{"formula": "VWO5", "sg": "Amm2, No. 38", "case": "lattice fixed to that of IrWO5", "xc": "PBE+rVV10L", "density of states within about 0.2 eV of the Fermi level [states/eV per atom]": 0.394, "spin polarisation near the Fermi level [%]": 86.09, "largest spin moment on one atom [μB]": 0.857}
{"formula": "W4MoCAs4", "sg": "P3m1, No. 156", "case": "biaxially strained by -1.5% in the (11-20) plane", "xc": "DFT (PBE)", "theoretical band gap [eV]": 0.00}
{"formula": "ZrS2", "case": "sheet", "xc": "DFT (PBE)", "lowest optical phonon at the zone centre (negative if imaginary) [cm⁻¹]": 142.3}
{"formula": "Si2GeO6", "sg": "C222, No. 21", "case": "uniaxial strain ∥ [100]: +2.4%", "xc": "PBE+D3", "theoretical smallest direct gap [eV]": 4.763}
{"formula": "BaPbSn2O6", "sg": "P4/mmm, No. 123", "xc": "MS2", "remark": "doubtful", "hole mass (harmonic mean over directions) [m_e]": 1.446}
{"formula": "HfTaC2", "sg": "P-4m2", "case": "-2% biaxial strain in the (100) plane", "xc": "PET-OMat-S (machine-learned potential)", "volume [Å³ per atom]": 14.7}
{"formula": "Hf2NbTaSi4", "sg": "Pmmm", "case": "at 12 GPa", "xc": "r2SCAN meta-GGA", "density of states within about 0.2 eV of the Fermi level [states/eV per atom]": 0.437}
{"formula": "Be2Cd4SeTe5", "sg": "Pmm2, No. 25", "xc": "DFT (PBEsol)", "volume [Å³ per atom]": 28.9}